Compound  Symmetry  Case  Method  Remark  Result
orthorhombic Ag1 S1 Sc1 Se2 Sr1  Cmcm  neutral Li in an interstitial position, vs. pure elements, 36 atoms/cell  DFT-LDA  doubtful: it includes the strain energy of another functional's geometry  ΔEf -0.47 eV
hexagonal B3 Ru2  P6₃/mmc  substitutional Se on the B site (6-fold site), site fraction 1/24  vdW-DF2  -  density of states N(E) averaged over approximately EF ± 0.4 eV 0.320 states/eV per atom
V6Pd3Ni2Ag  C2/m  -  MACE-MPA-0 (machine-learned potential)  -  cell volume per atom 13.7 Å³ per atom
monoclinic Br1 I1 Sc1  P2₁/m  -  r2SCAN+D3(BJ)  -  enthalpy of formation -1.73 eV/atom
triclinic Ge2 La6 Se3 Si1  P1̄  substitutional P on the Ge site, site fraction 1/6  optB88-vdW  doubtful: it includes the strain energy of another functional's geometry  substitution energy E_sub -1.86 eV
rhombohedral Ge4 Ni1 Pt2  R3̄m  (112̄0)-oriented surface, 9.8 Å thick film  r²SCAN  doubtful: the cells may differ in a second way, such as a distortion that only some of them made, so their differences needn't come from the stated change  work function φ 4.87 eV
monoclinic Ag1 Cd2 Ga1 S2 Se2  Pm  substitutional Zn on the Ga site, site fraction 1/4  HSE  -  substitution energy E_sub 0.09 eV
monoclinic Cr1 Se6 Ta2  C2/m  2D slab, 2 layers thick  DFT-LDA  -  density of states N(E) averaged over approximately EF ± 0.2 eV 0.372 states/eV per atom; degree of spin polarisation around EF -37.68 %; highest spin magnetic moment among all atomic sites 2.702 Bohr magnetons
monoclinic At1 Ca1 H1 O1  C2/m  -  GGA-PBEsol  -  incompressibility 28 GPa
PbFCl-type EuOCl  P4/nmm  N substituting for O, 1 in 8  HSE  -  substitution energy E_sub 5.74 eV
monoclinic Al2 As1 P1  C2/m  substitutional Ge on the P site, site fraction 1/12  GGA-PBEsol  -  density of states N(E) averaged over approximately EF ± 0.4 eV 0.248 states/eV per atom
monoclinic N4 Ru1 Ti1 Zr2  P2₁/m  -  HSE  -  density of states N(E) averaged over approximately EF ± 0.4 eV 0.178 states/eV per atom
tetragonal Cu1 Ga1 Ir1 Zn1  I4̄m2  (100)-oriented surface, 9.5 Å thick film  HSE12  doubtful: it includes the strain energy of another functional's geometry  γ_surf 1.52 J m⁻²
Fe3As  Pm-3m  (111) surface, 4.1 Å film  MS-B86bl  doubtful: it includes the strain energy of another functional's geometry  γ_surf 1.35 J m⁻²
orthorhombic Co2 La1 Zn5  Immm  (010)-oriented surface, 3.6 Å thick film  r2SCAN+rVV10  -  work function φ 4.00 eV
SrBiAsO5  P-1  neutral As vacancy, 32-atom cell  HSE  -  average outward displacement of the defect's nearest neighbors -0.388 Å; maximum host-atom displacement 1.669 Å
cubic Ca2 Pd1 Pt1  Fm3̄m  -  r²SCAN  -  density of states N(E) averaged over approximately EF ± 0.2 eV 0.223 states/eV per atom; ⟨vF⟩ 5.692 10⁵ m/s
Gd5V2O12  C2  neutral O vacancy (site 6 of 6), 38-atom cell, from the pure elements  HSE  doubtful: it includes the strain energy of another functional's geometry  ΔEf 2.93 eV
Fe3 Pt2  -  film, in (001) orientation,, t_film ≈ 9 Å, surface ∥ parent {100}_cubic  DFT-LDA  -  density of states N(E) averaged over approximately EF ± 0.2 eV 0.998 states/eV per atom; degree of spin polarisation around EF -60.69 %; highest spin magnetic moment among all atomic sites 2.965 Bohr magnetons
trigonal Nb1 S3 Se1 W1  P3m1  neutral S vacancy defect (site 1 of 6), vs. pure elements, 48 atoms/cell  HSE  doubtful: it includes the strain energy of another functional's geometry  ΔEf 3.68 eV
monoclinic As7 Ga6 In1  Cm  substitutional Te on the As site (site 5 of 7), site fraction 1/21  r²SCAN  doubtful  substitution energy E_sub 0.90 eV
monoclinic Si5 Ta2 Zr4  C2/m  -  BEEF-vdW  -  calculated band gap 0.00 eV
hexagonal Ga1 N2 Zr3  P6₃/mmc  substitutional Al on the Ga site, site fraction 1/6  GGA-PBEsol  -  density of states N(E) averaged over approximately EF ± 0.4 eV 0.445 states/eV per atom
tetragonal Ba1 Ga1  I4/mmm  neutral C in an interstitial position, 64-atom cell, Ba-rich growth conditions  SOGGA11  doubtful: it includes the strain energy of another functional's geometry  ΔEf 1.20 eV